Computed values

crystal & case & theory & remark & result \\
\hline
bare W(110) & reaction MoO2Cl2 → MoO2Cl* + Cl* at a full inhibitor layer of butanethiol (bound by BuSH → C4H9S* + ½ H2; 6.1 per nm²), less one molecule per cell,, 1.48 nm² cell & rev-vdW-DF2//r2SCAN+rVV10 & not checked against measurements; the inhibitors move aside, over an unknown barrier; the reference layer relaxed to a lower form; the top may be a constrained point on the way into the layer & apparent activation energy relative to the separated reactants -0.64 eV \\
amorphous Si$_3$N$_4$ with 4.3 NH$_2$ and 4.3 NH per 100 Å² of surface & reaction Ru(tmm)(CO)3 → Ru(tmm)(CO)2* + CO (Ru(tmm)(CO)3 = tricarbonyl(trimethylenemethane)ruthenium) at a full inhibitor layer of pinacolborane (bound by HBpin + H* → BC6H12O2* + H2; 1.7 per nm²), 1.16 nm² cell, gas at 10 Pa & transition-state theory on optB88-vdW//r2SCAN+rVV10 & not checked against measurements; from a constrained structure, not a true saddle; its edge-sharing tetrahedra may be unusually reactive; one patch of a glass that a learned potential made; the constraint may raise the top; the slab has a lower form; with estimated vibrations & log10(k/s⁻¹) from the adsorbed state at 250 °C -15.5 \\
clean TiN(100) & reaction [C3H4F3S]* + Ru(tmm)(CO)3 → [C3H4F3S]Ru(tmm)(CO)2* + CO (Ru(tmm)(CO)3 = tricarbonyl(trimethylenemethane)ruthenium) at a full inhibitor layer of CF3C2H4SH (bound by CF3C2H4SH → C3H4SF3* + ½ H2; 5.6 per nm²), less one molecule per cell,, 1.78 nm² cell, gas at 10 Pa & transition-state theory on r2SCAN+rVV10 & not checked against measurements; from a constrained structure, not a true saddle; its electronic state is in doubt; with estimated vibrations & log10 of the attempt frequency for reaction from the adsorbed state in s⁻¹ at 250 °C 11.3; log10(k/s⁻¹) from the adsorbed state at 250 °C -32.5 \\
non-crystalline RuO$_2$ skin on Ru(0001) carrying 3.8 OH groups per nm² (native oxide of ruthenium, modelled) & reaction C2H3O2* → CH3* + CO2 at a full inhibitor layer of acetic acid (bound by AcOH + OH* → C2H3O2* + H2O; 3.8 per nm²), 1.57 nm² cell & transition-state theory on r2SCAN+rVV10 & this method missed its lab check on layers' densities and losses; a higher saddle may lie on the way; a structure isn't fully relaxed; faster ways of decomposing weren't searched; its electronic state is in doubt; one patch of a glass that a learned potential made; the loss may only thin the layer & log10(r$_{net}$ / s⁻¹) per site at 150 °C, competing reactions neglected -12.8; log10(r$_{net}$ / s⁻¹) per site at 250 °C, competing reactions neglected -7.7; log10(r$_{net}$ / s⁻¹) per site at 350 °C, competing reactions neglected -4.3; log10(r$_{net}$ / s⁻¹) per site at 450 °C, competing reactions neglected -1.8 \\
bare Ru(0001) surface & reaction [C8H17O3P]H* + HfCp(NMe2)3 → [C8H17O3P]Hf(C5H5)(NMe2)2* + HNMe2 (HfCp(NMe2)3 = (cyclopentadienyl)tris(dimethylamido)hafnium) at a full inhibitor layer of octylphosphonic acid (bound by OctPO3H2 → PC8H18O3* + ½ H2; 5.7 per nm²), less one molecule per cell,, 1.57 nm² cell & rev-vdW-DF2//r2SCAN+rVV10 & not checked against measurements; from a constrained structure, not a true saddle; the reference layer relaxed to a lower form & apparent activation energy relative to the separated reactants 6.76 eV; activation barrier relative to the adsorbed state 7.42 eV \\
non-crystalline HfO$_2$ with 6.7 surface OH groups per square nanometer & reaction O-H* + GaMe3 → O-GaMe2* + CH4 (GaMe3 = trimethylgallium) at a full inhibitor layer of aniline (bound by aniline + OH* → C6H6N* + H2O; 4.2 per nm²), less one molecule per cell,, 1.19 nm² cell, gas at 10 Pa & transition-state theory on HSE06-D3(BJ)//r2SCAN+rVV10 & not checked against measurements; one patch of a glass that a learned potential made; with estimated vibrations & activation energy for reaction out of the adsorbed state from the Arrhenius equation at 250 °C 0.48 eV; log10(k/s⁻¹) from the adsorbed state at 250 °C 4.0; lg(k$_{rev}$/s⁻¹), T = 250 °C -7.9; Arrhenius desorption energy E$_{des}$ of the gaseous product, T = 250 °C 0.07 eV; log10 k$_{des}$ (k$_{des}$ in s⁻¹) for the gaseous product at 250 °C 12.0; log10 γ (γ = reaction probability per collision) at 250 °C -5.9 \\
bare Mo(110) & reaction Al(iBu)3 → Al(iBu)2* + iBu* (Al(iBu)3 = triisobutylaluminium) at a full inhibitor layer of aniline (bound by aniline → C6H6N* + ½ H2; 2.6 per nm²), 1.54 nm² cell, gas at 10 Pa & transition-state theory on r2SCAN+rVV10 & not checked against measurements; from a constrained structure, not a true saddle; the final products' energy is unknown; with estimated vibrations & log10(r$_{net}$ / s⁻¹) per site at 150 °C, competing reactions neglected -38.8; log10(r$_{net}$ / s⁻¹) per site at 250 °C, competing reactions neglected -32.1; log10(r$_{net}$ / s⁻¹) per site at 350 °C, competing reactions neglected -27.5 \\
methylated amorphous SiO$_2$ with 2.8 Si-CH$_3$/nm² and 1.4 OH/nm² (model of SiOCH) & reaction O-H* + Cu(hfac)2 → O-Cu(hfac)* + Hhfac (Cu(hfac)2 = bis(hexafluoroacetylacetonato)copper) at a full inhibitor layer of (dimethylamino)trimethylsilane (bound by SiMe3(NMe2) + H* → SiC3H9* + C2H7N; 0.7 per nm²), 1.45 nm² cell, gas at 10 Pa & transition-state theory on optB88-vdW//r2SCAN+rVV10 & not checked against measurements; crowded by its periodic images; no saddle was found; one patch of a glass that a learned potential made; the products lie above the transition state; the slab may have a lower form; with estimated vibrations & log10(r$_{net}$ / s⁻¹) per site at 150 °C, competing reactions neglected -8.7; log10(r$_{net}$ / s⁻¹) per site at 250 °C, competing reactions neglected -6.0; log10(r$_{net}$ / s⁻¹) per site at 350 °C, competing reactions neglected -4.6 \\